Computed values

DFT-r2SCAN predicts that Pd2NiAu in R-3m, No. 166 has a calculated energy band gap of 0.0 eV.

DFT-HSE06 gives a neutral Ni vacancy in NiGeP3 in Cc (30-atom cell, from the pure elements) (remark: doubtful: it includes the strain energy of another functional's geometry) an E_form of 2.0 eV.

EAM (force field) predicts that Ta10MoWCo8 in I4/mmm, No. 139 has a V/N of 15 Å^3/atom.

DFT-HSE06 gives neutral antisite Rb on the Ag sublattice (Rb_Ag) in RbAg2FeV2O8 in P-3, No. 147 (vs. pure elements, 42 atoms/cell) (remark: not the ground state; doubtful: it includes the strain energy of another functional's geometry) an E_form of -2.0 eV.

DFT-HSE06 predicts that a neutral Sn-on-Ge antisite (site 1 of 5) in Sn2Ge5Si in Pmm2 (32-atom cell, from the pure elements) (remark: doubtful: it includes the strain energy of another functional's geometry) has an E_form of 0.2 eV.

DFT-HSE06 predicts that HfTiN(11-20) surface in P3m1, No. 156 (d_slab = 15.5 Å) has a calculated energy band gap of 0.0 eV.

optB88-vdW gives a sheet of HfS2 in R-3m (3 layers) a VBM depth below vacuum of 6.7 eV.

r2SCAN+D3(BJ) gives KC2N5H4O6 in P1, No. 1 a calculated energy band gap of 3.0 eV.

r2SCAN+rVV10 gives MoRhCo2(11-20) surface in P3m1, No. 156 (d_slab = 8.0 Å) (remark: doubtful: it includes the strain energy of another functional's geometry) a surface energy σ of 2.7 J/m2.

DFT-HSE06 predicts that the (010) surface of Ge3Se2Te in P21/m (8.1 Å film) has a calculated minimum direct band gap of 1.204 eV.

DFT-r2SCAN gives Mg4IrPdGe2 in P-6m2, No. 187 an electronic density of states near the Fermi level (within about 0.4 eV) of 0.188 states/eV per atom.

DFT-HSE06 predicts that neutral antisite P on the Sb sublattice (PSb) (site 1 of 2) in Al5P2Sb3 in Imm2, No. 44 (vs. pure elements, 30 atoms/cell) (remark: doubtful: it includes the strain energy of another functional's geometry) has an E_form of -0.7 eV.